* Sn2Pb3Se2Te3 in C2/m, no. 12, (100) surface, 12.8 Å slab: DFT-PBEsol ionization energy 4.3 eV
* strontium trisulfide in Aea2, no. 41, (010) surface, 4.0 Å slab: v2-sregTM ionization energy 4.8 eV
* Al3GaInSb5 in R3m, no. 160, (11-20) surface, 6.6 Å slab: DFT-r2SCAN ionization energy 5.0 eV
* Mn2GeBr6 in C2/m, sheet, 1 layer: vdW-DF-C09 ionization energy 6.0 eV
* Mg2CdZnTe4 in R3m, (11-20) surface, 9.0 Å film: optB88-vdW ionization energy 5.7 eV
* KGeNO in Pca2_1, no. 29, (100) surface, 11.5 Å slab: r2SCAN+rVV10 ionization energy 5.0 eV
* LuYO3 in R3c, no. 161, (11-20) surface, 11.4 Å slab: DFT-HSE06 ionization energy 6.5 eV
* Hg2CdS2Se in Cmc2_1, no. 36, (010) surface, 3.6 Å slab: DFT-PBEsol ionization energy 5.4 eV
* Ag2AlBO4 in I-4, (100) surface, 12.0 Å film: DFT-HSE06 ionization energy 6.0 eV
* BiSb3Te6, (010)-oriented film, thickness ≈ 8 Å, indices referred to the ordered cell: DFT-PBEsol ionization energy 4.9 eV
* Sn2CdTe3 in I4/mmm, no. 139, (100) surface, 4.4 Å slab: DFT-r2SCAN ionization energy 5.1 eV
* monoclinic zinc diarsenide, (001) surface, 11.7 Å slab: HSE12 ionization energy 5.5 eV
* SnPbS2 in C2/m, no. 12, (010) surface, 12.3 Å slab: DFT-PBEsol (remark: doubtful: the cells may differ in a second way, such as a distortion that only some of them made, so their differences needn't come from the stated change) ionization energy 4.3 eV
* CdSiP2 in I-42d, (110) surface, 14.0 Å film: DFT-PBEsol ionization energy 5.5 eV
* ZrTeS4, ultrathin sheet: HSEsol ionization energy 6.5 eV
* BSe in Fmm2, sheet, 1 layer: rVV10 ionization energy 5.7 eV
* Cd2KCsSb2 in P-3m1, no. 164, (11-20) surface, 4.8 Å slab: TASK ionization energy 2.7 eV
* MgTe, (010) film, about 14 Å thick, with S for the outermost Te: DFT-r2SCAN ionization energy 5.6 eV
* Ge2PtS2Te2, neutral Ge on the Pt site in a sheet, 35 atoms/cell: DFT-PBEsol ionization energy 5.6 eV
* TiHf2S6, neutral S on the Hf site in a sheet, 36 atoms/cell: DFT-PBEsol (remark: doubtful) ionization energy 6.2 eV
* Bi2Te3, neutral Bi vacancy (5-fold site) in a sheet, 30-atom cell: DFT-HSE06 ionization energy 5.0 eV
* Hg2MgSe3 in Imm2, no. 44, (100) surface, 10.8 Å slab: EV93 ionization energy 5.3 eV
* ZnNi4O5, (001)-oriented film, slab thickness ca. 7 Å, Miller indices {110} in the underlying cubic lattice, Mn substitution at the outermost Ni positions: DFT-HSE06 ionization energy 4.5 eV
* Al2GaP2Sb in Cm, no. 8, (010) surface, 6.0 Å slab: DFT-PBEsol ionization energy 5.3 eV
* ScYCSe in P6_3mc, no. 186, (11-20) surface, 3.6 Å slab: DFT-r2SCAN ionization energy 4.0 eV
* SnInSe3 in P-1, no. 2, (001) surface, 7.2 Å slab: DFT-HSE06 ionization energy 5.5 eV
* Sn2MgAs2 in R-3m, no. 166, (11-20) surface, 6.1 Å slab: DFT-HSE06 (remark: doubtful: this k-mesh is coarse for a metal) ionization energy 4.6 eV
* AuCuCs2Br6 in I4/mmm, no. 139, (100) surface, 3.8 Å slab: DFT-HSE06 ionization energy 6.2 eV
* PdCs2H2 in Pnnm, no. 58, (001) surface, 8.1 Å slab: DFT (LDA) ionization energy 3.3 eV
* MgCaS2 in Cmcm, no. 63, (001) surface, 8.2 Å slab: DFT-r2SCAN ionization energy 5.4 eV
* ScNbO4 in C2/c, (010) surface, 10.5 Å film: DFT-PBEsol (remark: doubtful: the cells may differ in a second way, such as a distortion that only some of them made, so their differences needn't come from the stated change) ionization energy 6.6 eV
* Sn2SiGe3 in I-4m2, no. 119, (100) surface, 6.3 Å layer with hydrogen surface passivation: DFT-r2SCAN ionization energy 4.6 eV